Simulation summary

According to transition-state theory on rev-vdW-DF2//r2SCAN+rVV10, the reaction O-H* + RuO4 → O-RuO3(OH)* on methylated amorphous SiO2 with 2.8 × 10¹⁴ Si-CH3/cm² and 1.4 × 10¹⁴ OH/cm² (SiOCH model) (1.45 nm² periodic slab, gas held at 10 Pa) (remark: this method missed its lab check on sticking probabilities; a lower, reacted state exists; one patch of a glass that a learned potential made; the product can fall back, so it assumes a further step that takes 1 s; the slab may have a lower form; with estimated vibrations) has a log10 of the net rate per site in s⁻¹ at 150 °C, ignoring competing reactions of -22.4, a log10 of the net rate per site in s⁻¹ at 250 °C, ignoring competing reactions of -20.6, a log10 of the net rate per site in s⁻¹ at 350 °C, ignoring competing reactions of -19.4 and a log10 of the net rate per site in s⁻¹ at 450 °C, ignoring competing reactions of -18.4.

According to r2SCAN+rVV10, AlN (10-10) surface, bare before adsorption, with 8.6 × 10¹⁴ Cl atoms/cm² adsorbed (surface unit cell of 0.93 nm²) (remark: a rebuilt layer, which a real surface needn't reach; from a provisional projection) has a mean Cl-Al ICOHP for added Cl bonded to 1 Al of -7.41 eV and a mean ICOBI per Cl–Al bond, added Cl with 1 Al neighbors of 0.87.

At the RPBE//r2SCAN+rVV10 level, the reaction Sc* + 3 F* + 2 CO(g) → Sc vacancy + ScF3(CO)2(g) at a top Sc atom (originally bonded to 5 F) on ScF3(100) (5-fold-coordinated site) (surface unit cell of 1.62 nm²) (remark: not checked against measurements; the vacancy's form may be peculiar to r2SCAN+rVV10) shows an overall reaction energy, normalised to the number of atoms removed of 3.90 eV.

According to PBEsol with a finer k-mesh on r2SCAN+rVV10 geometries, a (001)-oriented ferroelectric KNbO3 film (P4mm) sandwiched between short-circuited TiC(001) electrodes (17 cation planes thick, ending in KO, rock-salt TiC strained to fit the film, abrupt single-domain model) (remark: the same calculation in HSE06 missed its lab check; the electrode is strained by up to 8.1%; sensitive to the k-mesh; carriers spilled into the film in r2SCAN+rVV10, so barriers and fields reflect a pinned band edge, not the interface) has an electron Schottky barrier height with polarization pointing away from the interface of 0.15 eV, an electron barrier height for polarization directed toward the interface of -0.37 eV, a hole injection barrier at the electrode from which the polarization points away of 1.39 eV and a hole Schottky barrier height with polarization pointing toward the interface of 1.91 eV.

At the detailed balance with unit sticking on r2SCAN+rVV10//rev-vdW-DF2 level, SiHCl3(ads) on NiSi2(111) with Si termination (remark: the same calculation in rev-vdW-DF2 missed its lab check on binding energies) shows a log10 k_des (s⁻¹) at 200 °C of 12.2, a log10 k_des (s⁻¹) at 300 °C of 12.7 and a log10 k_des (s⁻¹) at 400 °C of 13.1.

According to DFT-r2SCAN, O bound to a monovacancy in platinum in Fm-3m, No. 225 (O in 3-fold Pt coordination) (remark: run without spin, though r2SCAN would give the crystal moments) has a shortest O-Pt interatomic distance of 1.99 Å and a d(O–V_Pt) with the vacancy at the nearest ideal Pt site of 1.34 Å.

According to rev-vdW-DF2, CFO* dissociation to CO* + F* at the (111) surface of rhodium (remark: not checked against measurements) has a reaction energy with each species adsorbed separately of -0.79 eV.

At the transition-state theory on r2SCAN-D4//PBE0-D3(BJ) with Lindemann falloff level, the gas-phase reaction Ti(N(CH3)2)4 → TiH(N(CH3)2)3 + CH3NCH2 (remark: the same calculation in ωB97M-V missed its lab check on main-group rates) shows a log10 of the first-order rate constant in s⁻¹ at 300 °C under 100 Pa of N2 of -5.3.

According to DFT-PBEsol, polar o-HfO2 co-doped on the cation sublattice with La (3.12%) and Nb (3.12%) (σ = 0, one Hf30LaNbO64 SQS supercell, coherent polarization reversal with polar/spacer layer exchange) (remark: the same calculation in r2SCAN+rVV10 missed its lab check; another path to the same state is lower; real films switch at far lower fields) has an intrinsic coercive field for forward switching, from the steepest slope of the energy path of 13.9 MV/cm and an intrinsic coercive field from max. dE/dP along the path, backward switching of 14.9 MV/cm.

At the rev-vdW-DF2//r2SCAN+rVV10 level, the reaction MoCl5 → MoCl4* + Cl* at a full inhibitor layer of pyridine (bound by pyridine → C5H4N* + ½ H2; 4.5 per nm²) on clean TiN(100) (1.78 nm² surface unit cell) (remark: not checked against measurements) shows a reaction energy from the separated reactants to the adsorbed products of -1.90 eV.

At the DFT-HSE06 level, the vacancy–Si complex (VAl–SiAl) in α-aluminum(III) oxide in R-3c, No. 167 (energetically preferred configuration in each charge state) (remark: not checked against measurements) shows a V_rel (q = 0) of -0.1 Å^3.

At the HISS level, a near-interface O vacancy with 2 N substituted for 2 O beside it, for amorphous Al2O3 on amorphous InGaZnO4 (in the amorphous Al2O3, 5.1 Å away from interface 1) (remark: one site in one model; a metastable level in HSE06; the defect moves or rebonds away from this site; includes a wider rearrangement of the stack; the same calculation in HSE06 missed its lab check) shows a +1/0 trap level above the valence band edge of amorphous InGaZnO4 of 2.42 eV.